SrAsO3 (Cm); r2SCAN; V_zz at the Sr nucleus: -8.92 ×10²¹ V/m²; EFG asymmetry parameter η at the Sr site: 0.35; magnitude of C_Q(Sr): 65.8 MHz; Sr NQR frequency ν_NQR (highest line): 10.9 MHz
Ta6FeRu5 (Immm); r2SCAN; V_zz at the Fe nucleus: -1.37 ×10²¹ V/m²; EFG asymmetry parameter η at the Fe site: 0.56
SrZrTeO6 (P-31c); r2SCAN; V_zz at the Sr nucleus: -1.69 ×10²¹ V/m²; EFG asymmetry parameter η at the Sr site: 0.00; magnitude of C_Q(Sr): 12.5 MHz; Sr NQR frequency ν_NQR (highest line): 2.08 MHz; V_zz at the Zr nucleus: 8.49 ×10²¹ V/m²; EFG asymmetry parameter η at the Zr site: 0.00
Na2HgCdF8 (P-1); r2SCAN; V_zz at the Na nucleus: -0.36 ×10²¹ V/m²; EFG asymmetry parameter η at the Na site: 0.69; magnitude of C_Q(Na): 0.897 MHz; Na NQR frequency ν_NQR (highest line): 0.483 MHz; V_zz at the Cd nucleus: 9.89 ×10²¹ V/m²; EFG asymmetry parameter η at the Cd site: 0.56